With r2SCAN, we obtain for Hf4W2C3P3 [C2/c] a 5d-projected electron count per Hf site in the occupied bands of 3.0, a 5d-projected electron count per W site in the occupied bands of 4.8, an occupied W 5d band center relative to the Fermi level of -3.92 eV, a 2p-projected electron count per C site in the occupied bands of 3.3, an occupied C 2p band center relative to the Fermi level of -4.63 eV and a 3p-projected electron count per P site in the occupied bands of 3.7.

With r2SCAN, we obtain for tetragonal ruthenium tantalum germanide Ru2TaGe [No. 139] a 4d-projected electron count per Ru site in the occupied bands of 7.4, an occupied Ru 4d band center relative to the Fermi level of -3.51 eV, a 5d-projected electron count per Ta site in the occupied bands of 3.7, an occupied Ta 5d band center relative to the Fermi level of -4.15 eV, a 4s-projected electron count per Ge site in the occupied bands of 1.3 and an occupied Ge 4s band center relative to the Fermi level of -10.73 eV.

With r²SCAN+rVV10, we obtain for monoclinic C2H6BaN4O5 [No. 14] a 2p-projected electron count per N site in the occupied bands of 3.4, a N 2p-band center vs. VBM (occupied states) of -3.02 eV, a 1s-projected electron count per H site in the occupied bands of 0.4 and a H 1s-band center vs. VBM (occupied states) of -6.39 eV.

With r²SCAN+U, we obtain for MgCdPu2O8 [Cmmm] a 4d-projected electron count per Cd site in the occupied bands of 9.9, a Cd 4d-band center vs. VBM (occupied states) of -6.78 eV, a 6d-projected electron count per Pu site in the occupied bands of 1.5, a Pu 6d-band center vs. VBM (occupied states) of -3.73 eV, a 5f-projected electron count per Pu site in the occupied bands of 4.7 and a Pu 5f-band center vs. VBM (occupied states) of -2.05 eV.